DFT results

Calculations on the 8-formula-unit BaZrO$_3$ perovskite supercell with 2 Sn substituted for Zr (stress-free P4/mmm structure, one SQS configuration) with r²SCAN+rVV10 (remark: not checked against measurements; its symmetry isn't settled) yield an ECN of Sn of 6, a largest deviation of Sn from its ideal lattice site of 0.00 Å, a ⟨Zr–X⟩ bond length of 2.092 Å, a shortest bond distance involving zirconium of 2.081 Å, an ECN of Zr of 6 and a largest deviation of Zr from its ideal lattice site of 0.00 Å.